Calculated properties

According to r2SCAN on HSE06 geometries, a $\mathrm{Al_{Ge}}$-$\mathrm{N_{Ge}}$ pair in Ge (at the measured lattice, charge -1, spin 1/2, about Cs symmetry, nucleus: Ge with 4 Ge at 2.45 Å, 4.06 Å from the atom with the most spin) (remark: this charge is never the stable one; the isotropic part lacks core polarization) has an isotropic ⁷³Ge hyperfine coupling a of -16.0 MHz and an axial ⁷³Ge hyperfine coupling b (A∥ = a + 2b) of -1.67 MHz.
At the HSE06 hybrid DFT level, a $\mathrm{Rh_{Ge}}$ center in rutile GeO$_2$ in P4$_2$/mnm, no. 136 (charge +1, spin 1, about D2h symmetry, nucleus: Ge with 6 O at 1.85 to 1.90 Å, 3.47 Å from the atom with the most spin, mean of 4 alike) (remark: the isotropic part lacks core polarization) shows an isotropic ⁷³Ge hyperfine coupling a of 1.15 MHz and an axial ⁷³Ge hyperfine coupling b (A∥ = a + 2b) of -0.08 MHz.